| Crystal | Space group | Case | Method | Remark | Result | experimental value |
|---|---|---|---|---|---|---|
| SiAsSe | Pnna | (100) surface, against: water | HSE06, as a correction to r²SCAN+rVV10 | - | ionization energy I from DFT-HSE06 5.92 eV; HSE06 electron affinity 3.19 eV | - |
| Ni2SnO4 | Fd-3m | (210) surface | HSE06, as a correction to r²SCAN+U+rVV10 | about 1.5 eV more on a face of like energy | ionization energy I from DFT-HSE06 6.57 eV; electron affinity χ of the lowest-energy surface calculated with HSE06 4.26 eV | - |
| cubic BaSrZnTeO₆ | F4̄3m, #216 | (111) face, against: water | HSE06, as a correction to r²SCAN+rVV10 | from the mean of two faces 0.5 eV apart; about 1.4 eV more on a face of like energy; the crystal distorts in a learned potential | ionization energy I from DFT-HSE06 5.97 eV; HSE06 electron affinity 2.99 eV | - |
| orthorhombic CsCu₂VS₄ | P222₁, #17 | (001) face | HSE06, as a correction to r²SCAN+rVV10 | - | ionization energy I from DFT-HSE06 3.11 eV; electron affinity χ of the lowest-energy surface calculated with HSE06 1.09 eV | - |
| hexagonal silicon carbide | P6₃mc, #186 | (101̄0) face, against: water | HSE06, as a correction to r²SCAN+rVV10 | - | ionization energy I from DFT-HSE06 6.19 eV; HSE06 electron affinity 2.90 eV | SiC (4H, P63mc): electron affinity 3.1 eV; SiC (cubic, F-43m): ionisation energy 7 eV (photoemission threshold) |
| orthorhombic CdSiN₂ | Pna2₁, #33 | (100) face, against: water | HSE06, as a correction to r²SCAN+rVV10 | - | ionization energy I from DFT-HSE06 6.04 eV; HSE06 electron affinity 3.04 eV | - |
| orthorhombic Ta₂MoO₈ | Cmcm, #63 | (100) face | HSE06, as a correction to r²SCAN+rVV10 | a learned potential puts a cut that couldn't be used 0.07 J/m² lower; the crystal distorts in a learned potential | ionization energy I from DFT-HSE06 8.03 eV; electron affinity χ of the lowest-energy surface calculated with HSE06 5.53 eV | - |
| tetragonal BaSrCuScO₃Te | P4/nmm, #129 | (001) face | HSE06, as a correction to r²SCAN+rVV10 | - | ionization energy I from DFT-HSE06 2.27 eV; electron affinity χ of the lowest-energy surface calculated with HSE06 -0.08 eV | - |
| monoclinic Ca₂YGa₃HfSi₂O₁₄ | C2, #5 | (100) face, against: SiC | HSE06, as a correction to r²SCAN | - | ionization energy I from DFT-HSE06 8.11 eV; HSE06 electron affinity 2.29 eV | - |
| orthorhombic SrFe₂OS₂ | Pmmn, #59 | (011) face | HSE06, as a correction to r²SCAN+rVV10 | - | ionization energy I from DFT-HSE06 5.09 eV; HSE06 electron affinity 2.62 eV | - |
| Ba3SiO | Pnma | (010) surface | HSE06, as a correction to r²SCAN+rVV10 | from the mean of two faces 0.4 eV apart | ionization energy I from DFT-HSE06 1.95 eV; HSE06 electron affinity 1.35 eV | - |
| triclinic InPSe₂S₂ | P1, #1 | (110) face | HSE06, as a correction to r²SCAN+rVV10 | from the mean of two unlike faces | ionization energy I from DFT-HSE06 7.19 eV; HSE06 electron affinity 4.36 eV | - |
| orthorhombic GeNb₂Mo₂S₈ | Cmce, #64 | (001) face, against: TiO2 | HSE06, as a correction to r²SCAN | - | ionization energy I from DFT-HSE06 4.99 eV; HSE06 electron affinity 3.87 eV | - |
| Hg(HF)(OH)F | P21 | (001) surface | HSE06, as a correction to r²SCAN+rVV10 | - | ionization energy I from DFT-HSE06 7.81 eV; electron affinity χ of the lowest-energy surface calculated with HSE06 4.35 eV | - |
| cubic InBH₄ | F4̄3m, #216 | (210) face | HSE06, as a correction to r²SCAN+rVV10 | - | ionization energy I from DFT-HSE06 5.79 eV; HSE06 electron affinity 1.97 eV | - |
| TlBr2Cl | Pnna | (101) surface | HSE06, as a correction to r²SCAN+rVV10 | - | ionization energy I from DFT-HSE06 8.22 eV | - |
| trigonal Na₂SrBi₃ReO₁₃ | P3̄, #147 | (0001) face, atoms: as cut | HSE06, as a correction to r²SCAN+rVV10 | - | ionization energy I from DFT-HSE06 9.85 eV; HSE06 electron affinity 7.16 eV | - |
| tetragonal PbHf₂O₆ | P4₂/mnm, #136 | (110) face | HSE06, as a correction to r²SCAN+rVV10 | - | ionization energy I from DFT-HSE06 8.63 eV; electron affinity χ of the lowest-energy surface calculated with HSE06 5.38 eV | - |
| monoclinic gallium antimonate | P2₁/c, #14 | (011) face | HSE06, as a correction to r²SCAN+rVV10 | - | ionization energy I from DFT-HSE06 9.11 eV; HSE06 electron affinity 5.95 eV | - |
| monoclinic CsInBr₃ | P2₁/c, #14 | (010) face, against: TiO2 | HSE06, as a correction to r²SCAN+rVV10 | about 0.8 eV less on a face of like energy | ionization energy I from DFT-HSE06 5.57 eV; HSE06 electron affinity 4.13 eV | - |
| monoclinic Mg₄CdTe₅ | Cm, #8 | (010) face, against: water | HSE06, as a correction to r²SCAN+rVV10 | - | ionization energy I from DFT-HSE06 6.20 eV; HSE06 electron affinity 3.13 eV | - |
| triclinic CuIn₂SbF₁₄ | P1̄, #2 | (001) face | HSE06, as a correction to r²SCAN+rVV10 | - | ionization energy I from DFT-HSE06 12.47 eV; electron affinity χ of the lowest-energy surface calculated with HSE06 9.63 eV | - |
| monoclinic SrHfSiO₅ | C2/c, #15 | (100) face, against: GaN | HSE06, as a correction to r²SCAN | - | ionization energy I from DFT-HSE06 7.39 eV; HSE06 electron affinity 0.93 eV | - |
| rhombohedral HgOS | R3̄m, #166 | (0001) face | HSE06, as a correction to r²SCAN+rVV10 | the crystal distorts in a learned potential | ionization energy I from DFT-HSE06 8.05 eV; HSE06 electron affinity 5.12 eV | - |
| PbSn9O20 | P2/m | (301) surface, against: water | HSE06, as a correction to r²SCAN+rVV10 | - | ionization energy I from DFT-HSE06 9.05 eV; HSE06 electron affinity 6.58 eV | - |
| CsYZnTe3 | Cmcm | (010) surface | HSE06, as a correction to r²SCAN+rVV10 | - | ionization energy I from DFT-HSE06 2.91 eV; electron affinity χ of the lowest-energy surface calculated with HSE06 0.93 eV | - |
| tetragonal zinc silicate | I4̄2d, #122 | (110) face | HSE06, as a correction to r²SCAN | about 1.9 eV less on a face of like energy | ionization energy I from DFT-HSE06 9.63 eV; HSE06 electron affinity 4.89 eV | - |
| Cs2Li2Cu2Te3 | I-4m2 | (001) surface | HSE06, as a correction to r²SCAN+rVV10 | - | ionization energy I from DFT-HSE06 1.04 eV; electron affinity χ of the lowest-energy surface calculated with HSE06 -0.70 eV | - |
| monoclinic BiMo₂O₇(O₃) | P2₁/m, #11 | (101̄) face | HSE06, as a correction to r²SCAN+rVV10 | - | ionization energy I from DFT-HSE06 8.19 eV; electron affinity χ of the lowest-energy surface calculated with HSE06 4.99 eV | - |
| tetragonal Pb₃O₂(OH)₂ | I4̄, #82 | (110) face | HSE06, as a correction to r²SCAN+rVV10 | - | ionization energy I from DFT-HSE06 5.25 eV; HSE06 electron affinity 1.96 eV | - |
| tetragonal Mg₄CdS₅ | I4/m, #87 | (310) face, atoms: as cut, against: water | HSE06, as a correction to r²SCAN+rVV10 | - | ionization energy I from DFT-HSE06 5.19 eV; HSE06 electron affinity 2.10 eV | - |
| monoclinic WMoO₆ | P2₁/m, #11 | (001) face | HSE06, as a correction to r²SCAN+rVV10 | - | ionization energy I from DFT-HSE06 9.22 eV; electron affinity χ of the lowest-energy surface calculated with HSE06 6.57 eV | - |